1. Ta2Si [I4/mcm], Au at the Si position, substitution level 1/8: PBEsol N(E) within ~0.4 eV of EF 0.597 states/eV per atom
2. Ta6MoW4Co [Imm2]: PET-OMat-S (machine-learned potential) bulk modulus B 228 GPa